Simulation summary

With AM05, we obtain for hexagonal WNi3 in No. 194 an atomic volume of 11.5 Å^3/atom.

Calculations on orthorhombic Cs2Sn2Br5I in No. 38 with SevenNet-l3i5 (machine-learned potential) yield an atomic volume of 42.0 Å^3/atom.

With HSEsol, we obtain for orthorhombic Ta2MnVPt4 in No. 65 an atomic volume of 14.9 Å^3/atom.

With r2SCAN meta-GGA, we obtain for tetragonal Ti2VSn in No. 123 an atomic volume of 16.9 Å^3/atom.

Calculations on Na2InGaSe4 in I-4 (at 1.5 GPa) with SCAN yield an atomic volume of 26.5 Å^3/atom.

With PET-OMAD-S (machine-learned potential), we obtain for Nb4VCrC2N4 in Cm an atomic volume of 10.1 Å^3/atom.

Calculations on tetragonal ordered Sn0.5Si0.5O2 in No. 82 (+1.5% biaxial strain in the (001) plane) with r2SCAN meta-GGA yield an atomic volume of 18.2 Å^3/atom.

Calculations on Mg4AuTl in I422 with SCAN yield an atomic volume of 21.5 Å^3/atom.

With HSE06 hybrid DFT, we obtain for ZrTi4MoN6 in P3m1 an atomic volume of 9.8 Å^3/atom.

Calculations on monoclinic AuGe2 in No. 15 with HSE03 yield an atomic volume of 18.6 Å^3/atom.

With HSE06 hybrid DFT, we obtain for stannite-type Cu2MnGeSe4 an atomic volume of 22.8 Å^3/atom.

Calculations on orthorhombic ordered Ba0.5Sr0.25Ca0.25 in No. 35 with rev-vdW-DF2 yield an atomic volume of 53.0 Å^3/atom.

Calculations on Ta2P3 in P-6m2 with optPBE-vdW yield an atomic volume of 17.3 Å^3/atom.

Calculations on tetragonal TiV2Mn3 in No. 123 with PET-OMat-S (machine-learned potential) yield an atomic volume of 12.3 Å^3/atom.

Calculations on tetragonal LiAgAl2Te4 in No. 121 with r2SCAN meta-GGA yield an atomic volume of 30.2 Å^3/atom.

Calculations on LaNi3Cu2 in Cmmm with DFT (PBEsol) yield an atomic volume of 14.1 Å^3/atom.

With r2SCAN meta-GGA, we obtain for MgZnCdSe3 in P21 an atomic volume of 25.8 Å^3/atom.

With DFT-LDA, we obtain for orthorhombic B2PN in No. 38 an atomic volume of 11.9 Å^3/atom.

Calculations on trigonal RbSrBiBr6 in No. 149 with DFT (PBEsol) yield an atomic volume of 40.8 Å^3/atom.

Calculations on monoclinic In5GaAs2P4 in No. 5 with DFT (PBEsol) yield an atomic volume of 25.3 Å^3/atom.

With DFT-LDA, we obtain for tetragonal CaMgGa3 in No. 119 an atomic volume of 19.7 Å^3/atom.

With PET-MAD-S 1.6 (machine-learned potential), we obtain for monoclinic KSnH in No. 11 an atomic volume of 27.6 Å^3/atom.

Calculations on hexagonal RbY2InS4 in No. 187 (-2% biaxial strain in the (11-20) plane) with DFT (PBEsol) yield an atomic volume of 24.8 Å^3/atom.

Calculations on tetragonal MgCdSn2P4 in No. 82 with DFT (PBEsol) yield an atomic volume of 24.9 Å^3/atom.